Computed values

## isolated Al adatom at the B-type step (triangular microfacet) on Ir(111)
transition-state theory on PBEsol with r2SCAN+rVV10's prefactor results
remark: the same calculation in r2SCAN+rVV10 missed its lab check on barriers
rate per path of descending the step by a hop (25 °C): 1.4e+07 s⁻¹
rate per path of descending the step by a hop (100 °C): 1.8e+08 s⁻¹
rate per path of descending the step by a hop (250 °C): 3.1e+09 s⁻¹
rate per path of descending the step by a hop (400 °C): 1.5e+10 s⁻¹

## the reaction RhO(CH2CHCH2)* → Rh(CH2CHCH2)* + O* on Rh(100)
harmonic transition-state theory on RPBE//rev-vdW-DF2 results
log10 of the forward rate constant in s⁻¹ (200 °C): 12.9
log10 of the forward rate constant in s⁻¹ (300 °C): 13.0
log10 of the forward rate constant in s⁻¹ (400 °C): 13.1
log10 of the backward rate constant in s⁻¹ (300 °C, per site at unit coverages): 10.4

## near-interface dangling-bond defect on a Si atom bonded to three O atoms, in SiO2 on the polar (0001)/(000-1) surfaces of 4H-SiC, 4.6 Å into the amorphous SiO2 from interface 1, the Si face, (0001), of 4H-SiC against SiO2, total charge 0, reaction: Si• + H2S → Si-SH + H
RPBE results
remark: one path at one site in one model; no saddle lies above both ends; not checked against measurements
energy of the transition state relative to the neutral dangling bond alone and H2S in the gas: 1.19 eV

## beta-Si3N4 (P63/m), Re on Si's site, charge +2, spin 1/2, about Cs symmetry, nucleus: Si with 4 N at 1.71 to 1.79 Å, 3.17 Å from the atom with the most spin
PBEsol on HSE06 geometries results
net spin on the atom (in its Voronoi cell): 0.008 electrons